Computed values

Formula  Space group  Theory  Remark  Result
Ti<sub>3</sub>ZrSi<sub>4</sub>  Cmc2<sub>1</sub>  MACE-MPA-0 (machine-learned potential)  without LO-TO splitting  ω<sub>max</sub>(Γ) 438 cm⁻¹
Co<sub>6</sub>ZrGe<sub>3</sub>Si<sub>3</sub>  P-6m2  PBEsol  -  volume per atom 12.3 Å3/atom